First-principles data

PBE+D3(BJ) predicts that a sheet of AgBiAsCl [R3m] (2 layers) (remark: doubtful) has a workfunction of 3.7 eV.
AM05 predicts that CoNiH2 [P4/mmm, No. 123] has a density of states within about 0.4 eV of the Fermi energy of 0.759 states/eV per atom, a spin polarization near E$_F$ of -56.77 % and a largest single-site spin moment (m$_{max}$) of 1.002 Bohr magnetons.